Computed values

Q: What does r2SCAN meta-GGA give for scandium cobalt boride (ScCo2B2) [I4/mmm]?
A: The ρ is 6.07 g/cm^3, the formation energy with respect to competing phases is -14 meV atom⁻¹, the cohesive energy is 5.73 eV per atom and the density of states at the Fermi energy is 0.36 per eV per atom.

Task: estimate the r2SCAN meta-GGA result for cesium thallium tin telluride (CsTlSn2Te6) [P1].
Answer: E_f -0.40 eV per atom

Q: What does HSE06 hybrid DFT give for lead tin fluoride (Pb2SnF6) [Imm2]?
A: The calculated minimum direct band gap is 4.67 eV.

Q: What does r2SCAN meta-GGA give for scandium copper silicide (ScCuSi2) [P4/nmm]?
A: The net magnetization is 0.00 μB/atom.

Task: estimate the DFT (PBE) result for double perovskite K2NaAlH6.
Answer: net magnetization 0.00 μB/atom

Task: estimate the r²SCAN+rVV10 result for LaNi4Sn2 intermetallic [I4/mcm].
Answer: mean atomic volume 16.5 A^3/atom

Q: What does r2SCAN meta-GGA give for potassium calcium uranium oxide (K4CaU3O12) [Im-3m]?
A: The E_f is -3.06 eV per atom.

Q: What does r²SCAN+rVV10 give for lead diselenide (PbSe2) [I4/mcm]?
A: The bulk modulus K is 54 GPa.

Q: What does r2SCAN meta-GGA give for CaFe3C [Pm-3m]?
A: The ρ is 5.44 g/cm^3, the cohesive energy is 4.37 eV per atom and the density of states at the Fermi energy is 0.456 per eV per atom.

Q: What does r2SCAN meta-GGA give for lead copper oxide (Pb4CuO5) [P422]?
A: The E_f is -1.03 eV per atom.

Task: estimate the r2SCAN meta-GGA result for thallium copper sulfide (TlCu6S4) [I4/mmm].
Answer: ρ 6.46 g/cm^3, formation energy with respect to competing phases 19 meV atom⁻¹, cohesive energy 3.65 eV per atom and density of states at the Fermi energy 0.40 per eV per atom

Q: What does AFQMC on the volume (against r²SCAN+rVV10) give for matlockite-type barium fluoride chloride?
A: The volume correction ΔV/V from AFQMC is 0.0 %.

Q: What does r²SCAN+rVV10 give for lutetium hafnium nitride (LuHf3N5) [Cm]?
A: The net magnetization is 0.00 μB/atom.

Q: What does DFT (PBE) give for Li2HfO3 [C2/m]?
A: The mean atomic volume is 10.4 A^3/atom.

Task: estimate the r²SCAN+rVV10 result for rhombohedral VI3 [R-3].
Answer: mean atomic volume 34.9 A^3/atom

Task: estimate the r²SCAN+rVV10 result for gadolinium lutetium phosphide (Gd2Lu3P4) [R-3m].
Answer: mean atomic volume 23.4 A^3/atom